When the complex formed by a K interstitial defect and a substitutional C impurity at the O site in alpha-quartz silicon(IV) oxide [P3$_2$21] (spin magnetic moments of 2 and 1 μB in charge states +1 and 0, respectively, metastable in charge state +1) is calculated with DD-r2SCAN (remark: one vibration describes it poorly; the carrier changes its orbital on the way; from an extrapolated curve; such barriers missed their lab check, and real ones can be far lower), the classical hole-capture energy barrier from the crossing of the configuration-coordinate curves, initial charge 0 is 0.72 eV.

When the aqueous cleavage of the Ge-O bond of GeF$_3$-OSi(OH)$_3$ (a cluster model of a silicate of Ge) by water (associative mechanism, in pure water, 3 extra water molecules treated explicitly) is calculated with PBE0-D3(BJ)/SMD//B3LYP-D4 (remark: this method missed its lab check), the Gibbs free energy barrier at 25 °C (largest rise from the reactants or any preceding minimum) is 43.7 kJ/mol and the base-10 logarithm of the per-bond Eyring rate (s⁻¹) in neat water at 25 °C is 5.1.

When ScAl [Pm-3m] is calculated with RPBE on rescaled r2SCAN geometries (remark: not checked against measurements), the ballistic conductance per cross-sectional area of the bulk crystal for [011] transport at 300 K is 0.388 ×10¹⁵ S/m².

When an O atom (bonded to 3 In; 3.85 Å from the defect) at interstitial H (charge -1; as H on metal; nearest metals In at 1.8 Å, In at 2.1 Å, In at 2.3 Å, In at 2.8 Å and In at 3.5 Å) in amorphous In-Ga oxide (In:Ga = 3:1) is calculated with r2SCAN (remark: not checked against measurements; a learned potential made the glass; usually not the lowest form at this charge; without the cell's charged background, about 0.2 eV higher per unit of positive charge; with the core hole its sign may differ), the initial-state O 1s core-level shift (CLS) from the mean O binding energy in the defect-free film is -0.66 eV and the ΔE$_B$(O 1s, initial state) with respect to the same site in the defect-free cell is -0.17 eV.